- clean Si(001)-(2×1) terminated by a layer of P, neutral Sb atom on Si's site, 2.36 nm² cell: HSE06-D3(BJ)//r2SCAN+rVV10 (remark: r2SCAN+rVV10 missed its lab check; a carrier lies partly on the slab's underside; a state is metallic, and so sensitive to the k-mesh; includes a rearrangement of the surface; its electronic state is in doubt) layer-9-to-layer-3 segregation energy at an under-row site, negative for favourable segregation 0.08 eV
- clean Si(001)-(2×1) under −3.0% biaxial strain, neutral S atom on Si's site, 2.22 nm² cell: rev-vdW-DF2//r2SCAN+rVV10 (remark: r2SCAN+rVV10 missed its lab check; its electronic state is in doubt; may include the trapping of the dopant's carrier) ΔE(9→3) under a dimer row, negative when favorable -1.00 eV, E(layer 6) − E(layer 9) -0.09 eV
- clean Si(001)-(2×1) with its surface layer replaced by As, neutral Sn atom on Si's site, 2.36 nm² cell: ωB97M-V//r2SCAN+rVV10 (remark: r2SCAN+rVV10 missed its lab check; includes a rearrangement of the surface) ΔE(9→3) under a dimer row, negative when favorable 0.35 eV